| compound | space group | theory | remark | heat of formation [eV/atom] |
|---|---|---|---|---|
| TiMo intermetallic | R-3m, #166 | LAK | - | 0.23 |
| NiFe intermetallic | P-6m2, #187 | DFT-PBEsol | - | 0.01 |
| Ga3SbSeTe5 | Cm, #8 | PET-OMat-S (machine-learned potential) | - | -0.20 |
| Ge2ZrHfO6 | Pmm2, #25 | SevenNet-l3i5 (machine-learned potential) | - | -2.28 |
| TaWCo6 intermetallic | P-6m2, #187 | DFT-r2SCAN | doubtful: it includes the strain energy of another functional's geometry | 0.02 |
| Au4InSn intermetallic | C2, #5 | r2SCAN+rVV10 | doubtful: it includes the strain energy of another functional's geometry | -0.10 |
| NbAg intermetallic | Cmmm, #65 | DFT-PBE | doubtful: it includes the strain energy of another functional's geometry | 0.26 |
| LiYInP2 | Pmmm | DFT-PBEsol | - | -0.69 |
| Ca3Cu3SbPAs | P-6, #174 | DFT (LDA) | doubtful: it includes the strain energy of another functional's geometry | -0.72 |
| NbAg5Sn2 | Pmm2 | MACE-MPA-0 (machine-learned potential) | - | 0.10 |
| tantalum aluminum carbide (Ta3AlC) | Pm-3m, #221 | DFT-PBEsol | - | -0.14 |
| Mn3AgZn2 intermetallic | Cmmm, #65 | DFT-PBE | doubtful: it includes the strain energy of another functional's geometry | 0.19 |
| barium mercury arsenide (BaHg2As2) | I4/mmm, #139 | DFT-PBEsol | - | -0.44 |
| SnSiGe2O8 | Imm2, #44 | DFT-PBEsol | - | -1.97 |
| titanium cadmium tin carbide (Ti4CdSnC2) | P-6m2, #187 | TPSS | doubtful: it includes the strain energy of another functional's geometry | -0.71 |
| magnesium cadmium zinc oxide (MgCdZn2O4) | Pm, #6 | DFT-PBEsol | doubtful: it includes the strain energy of another functional's geometry | -1.39 |